{"compound": "rhombohedral perovskite potassium niobium oxide", "method": "PET-OMAD-S (machine-learned potential)", "softest optical mode frequency at q = 0 (negative if unstable) [cm⁻¹]": 174.3}
{"compound": "CsCd₄P₃", "space_group": "R-3m", "method": "DFT (r2SCAN)", "softest optical mode frequency at q = 0 (negative if unstable) [cm⁻¹]": 36.99}
{"compound": "HgMgS₂", "space_group": "P6₃mc", "method": "PET-OMAD-S (machine-learned potential)", "softest optical mode frequency at q = 0 (negative if unstable) [cm⁻¹]": 21.65}
{"compound": "cubic perovskite lead metastannate", "space_group": "Pm-3m", "method": "DFT (r2SCAN)", "softest optical mode frequency at q = 0 (negative if unstable) [cm⁻¹]": -115.1}